Computed values

Task: estimate the DFT (PBEsol) result for the (110) surface of Mn2FeNi (space group P4/mmm) (4.0 Å film).
Answer: DOS within ~0.2 eV of EF 0.861 states/eV per atom and maximum atom-resolved spin moment 3.631 μ_B

Q: What does r2SCAN meta-GGA give for N substituting for O (N_O) in MnO2 (space group #102) (1 out of 24) (remark: doubtful)?
A: The calculated widest DOS gap near the Fermi level EF is 1.068 eV and the calculated ε(lowest unoccupied) − ε(highest occupied) is 1.068 eV.
Measurements on undoped MnO2 (pyrolusite, P42/mnm) find a band gap of 0.25 eV.

Q: What does HSE06 hybrid DFT give for the (11-20) surface of SnSi2 (space group P-3m1) (4.1 Å film, hydrogen-capped)?
A: The calculated energy gap is 2.69 eV.

Q: What does r2SCAN meta-GGA give for the CaMn2Ge2 (100) surface (space group #139) (t_film = 7.9 Å)?
A: The DOS within ~0.2 eV of EF is 0.601 states/eV per atom, the spin polarisation in the vicinity of the Fermi level is -14.15 % and the maximum atom-resolved spin moment is 3.530 μ_B.